* non-crystalline SiCN hydrogenated to 39 at.% H (cell formula Si36N22C28H54), reaction Si-CH3 + H2 → Si-H + CH4 of one molecule with one Si-CH3 bond, before reaction, with the molecule adjacent to one 1.87 Å bond selected for low transition-state energy, the Si under attack bound to 2 N and 2 C, the leaving C to 3 H and 1 Si at 109°, 110° and 114° from the bond: r2SCAN+rVV10 (remark: the glass is a bond-switching model) internuclear distance r between the attacked silicon and the leaving carbon 1.87 Å, Si–H distance (attacked atom to the molecule's attacking atom) 3.19 Å, H···H distance (attacking atom of the molecule to transferred atom) 0.75 Å, distance between the leaving C and the transferred H 3.36 Å
* a-SiC:H with 42 at.% H (modeled as Si40C44H60), reaction Si-C + HF → Si-F + H-C of one molecule with one Si-C bond, at one 1.89 Å bond picked as typical, with the attacked Si bonded to 4 C, and the leaving C to 2 H and 2 Si at angles of 105°, 107° and 115° to the bond, with the molecule beside it, before it reacts: r2SCAN+rVV10 (remark: the glass is a bond-switching model) internuclear distance r between the attacked silicon and the leaving carbon 1.90 Å, distance from the molecule-derived F to the attacked Si site 4.55 Å, distance between the attacking molecule's fluorine and the transferring hydrogen 0.95 Å, distance between the leaving C and the transferred H 2.00 Å